DFT results

At the DFT-r2SCAN level, the rhombohedral ordered Hf1.5Zr0.5CN (11-20) surface (R3m, #160) (6.5 Å thick) shows a surface formation energy of 3.35 J m-2.
At the DFT-r2SCAN level, the orthorhombic MnFe2Co8Ni (010) surface (Cmm2, #35) (10.5 Å thick) shows an electron work function of 4.45 eV.
According to DFT-r2SCAN, a neutral W vacancy (next to 1 Ge and 9 Si) in W3GeSi5 (Fmm2) (27-atom cell) has a density of electronic states g(E) within roughly 0.4 eV on either side of the Fermi level of 0.153 states/eV per atom.
According to DFT-PBEsol, a neutral vacant Y site (Va_Y) (12-fold site) in monoclinic Y3Ru3Ga8 (C2/m, #12) (supercell of 28 atoms) has a density of electronic states g(E) within roughly 0.4 eV on either side of the Fermi level of 0.605 states/eV per atom.